{"formula": "an intermediate of the gas-phase ligand exchange Rh(acac)(cod) + AlCl3 → Rh(cod)Cl + Al(acac)Cl2", "case": "singlet, with both the old and the new bonds; acac: acetylacetonate, cod: 1,5-cyclooctadiene", "xc": "ωB97X-D3(BJ)", "ΔS(298 K, 1 bar) relative to separated reactants [J/(mol K)]": -180.6, "total Hirshfeld charge of the reactant 1 fragment [e]": 0.36}
{"formula": "reactant complex of the gas-phase abstraction Rh(EtCp)(CO)2 + F → Rh(cyclo[C(CH2CH2)CHCHCHCH])(CO)2 + HF", "case": "doublet", "xc": "ωB97X-D3(BJ)", "ΔS(298 K, 1 bar) relative to separated reactants [J/(mol K)]": -118.6, "bond length d_Rh–F of the additional bond between the two reacting species [Å]": 2.21, "Rh-F Mayer bond order (extra bond between the reactants)": 0.61, "total Hirshfeld charge of the reactant 1 fragment [e]": 0.45, "net spin population on the first reactant fragment": 0.78}
{"formula": "reactant complex of the gas-phase reaction MoH2Cp2 + Si(OCH3)(OSiH3)3 → MoH(OSi(OSiH3)3)Cp2 + CH4", "case": "singlet; second reactant: a molecular model of a methoxy group; surface modeled: silica", "xc": "ωB97X-D3(BJ)", "ΔS(298 K, 1 bar) relative to separated reactants [J/(mol K)]": -195.3, "total Hirshfeld charge of the reactant 1 fragment [e]": 0.06}
{"formula": "reactant complex (RC) for the insertion reaction SiH2I2 + GeH2 → GeH2ISiH2I in the gas phase", "case": "singlet", "xc": "ωB97X-D3(BJ)", "ΔS(298 K, 1 bar) relative to separated reactants [J/(mol K)]": -139.6, "total Hirshfeld charge of the reactant 1 fragment [e]": 0.18}